Calculated properties

HSE06 run on hexagonal SrPt2Ge(10-10) surface [P63/mmc], 7.5 Å thick film (remark: doubtful: it includes the strain energy of another functional's geometry) finished: surface energy = 1.25 J/m²
r2SCAN run on triclinic La2ScFeO6 [P-1], neutral O self-interstitial (O_i), supercell size: 30 atoms, reference: pure elements (remark: not the ground state; doubtful: it includes the strain energy of another functional's geometry) finished: formation energy = 1.42 eV
r2SCAN+D3(BJ) run on tetragonal CsO4Br(001) surface [I41/amd], 7.4 Å thick film finished: surface energy = 0.17 J/m²
HSE06 run on Hg2Zn3Te5 [R3m], (11-20) surface, 6.6 Å film finished: ionization potential = 5.58 eV
PBEsol run on TiPd4Ni3Ge4 [P-42m] finished: formation energy = -0.41 eV per atom
HISS run on β-osmium tetraphosphide finished: computed band gap = 2.39 eV [experiment: band gap = 0.6 eV (h, triclinic, powder, 450 to 500 K, thermal gap, twice the resistivity activation energy, resistivity vs temperature)]
SevenNet-0 (machine-learned potential) run on cubic TiTaNbIr(110) surface [F-43m], 8.9 Å thick film finished: surface energy = 1.99 J/m²
MACE-MPA-0 (machine-learned potential) run on rhombohedral Y4CuZn2Ga [R-3m] finished: formation energy = -0.40 eV per atom
optB88-vdW run on Ir2Cu3Al3 [P3m1], neutral Ir vacancy (next to 4 Al and 7 Cu), 32-atom cell, from the pure elements (remark: doubtful: it includes the strain energy of another functional's geometry) finished: formation energy = 1.17 eV
r2SCAN run on tetragonal RuCo2GeSi2(110) surface [P4mm], 6.1 Å thick film finished: net magnetic moment = 0.25 μB per atom
rev-vdW-DF2 run on trigonal Sr3Al2SnO9 [P-3m1], neutral H interstitial defect (H_i), 45-atom supercell finished: density of states within about 0.4 eV of the Fermi level = 0.507 states/eV per atom
r2SCAN+SOC run on monoclinic SrPt2InSb(100) surface [P21/m], 9.4 Å thick film (remark: doubtful: it includes the strain energy of another functional's geometry) finished: surface energy = 0.78 J/m²
HISS run on orthorhombic ordered Rb0.5K0.5C(010) surface [Pnma], 8.6 Å thick film finished: computed smallest direct gap = 4.097 eV
PBEsol run on orthorhombic CrRu3(001) surface [Pmmn], 9.2 Å thick film finished: density of states within about 0.2 eV of the Fermi level = 0.997 states/eV per atom
PBEsol run on ScZrZn2 [Fm-3m], (110) surface, 4.7 Å film (remark: doubtful) finished: density of states within about 0.2 eV of the Fermi level = 1.468 states/eV per atom
PBEsol run on tetragonal PdCuAsO [P4/nmm] finished: volume = 16.3 Å³ per atom
HSE06 run on tetragonal MnCo5Ga2 [I4/mmm] finished: net magnetic moment = 1.41 μB per atom
HSE06 run on monoclinic In2AlP3 [P21], neutral P vacancy (V_P) (next to 3 Al and 1 In), supercell size: 24 atoms, reference: pure elements (remark: doubtful: it includes the strain energy of another functional's geometry) finished: formation energy = 3.92 eV
PET-MAD-S 1.6 (machine-learned potential) run on LaFeAl11 [P-1], neutral H interstitial, 26-atom cell, from the pure elements finished: formation energy = 0.31 eV
PBEsol run on trigonal Zr3IrCoNiAl3 [P3], neutral Ir-on-Zr antisite (Ir_Zr), 27-atom supercell finished: density of states within about 0.4 eV of the Fermi level = 0.594 states/eV per atom
PBEsol run on monoclinic CaY3Zr2N6(100) surface [C2/m], 21.3 Å thick film finished: work function = 2.79 eV
PBEsol run on monoclinic Cd3Ga2HfO8 [Cm], neutral O vacancy (V_O) (site 2 of 8), supercell size: 28 atoms, reference: pure elements finished: formation energy = 4.64 eV
r2SCAN+rVV10 run on trigonal Mn2RuC6N6 [P-31m], neutral N vacancy (V_N), 30-atom supercell (remark: doubtful) finished: net spin moment of the cell = 3 μB, largest spin moment on one atom = 4.397 μB
TASK run on TiW [Cmme], (010) surface, 9.1 Å film finished: work function = 4.31 eV